* Si: silicon with 3 C, 1 O and 1 H added, in charge state −1, structure 7b045c: PBEsol energy from the start -0.66 eV
* HfO2: monoclinic HfO2 with 1 F, 1 La and 1 O added, and 1 Hf removed, in charge state −2, structure fdbc9c: PBEsol energy from the start 0.72 eV
* SiO2: α-quartz with 1 Al, 1 N and 1 H added, and 2 O and 1 Si removed, in charge state +2, structure 0dd2d9: PBEsol energy from the start -1.74 eV
* GaN: GaN with 2 C added and 1 N removed, structure 0486e9: r²SCAN energy from the start -0.45 eV
* SiC: 4H-SiC with 3 C, 1 P and 1 H added, and 1 Si removed, in charge state +1, structure 0aa3bc: PBEsol energy from the start -0.75 eV
* defective ZrO2 (monoclinic, atoms added: 2 C + 1 Y, atoms removed: 1 Zr, charge state: −1, structure ID 919958): PBEsol energy from the start -3.54 eV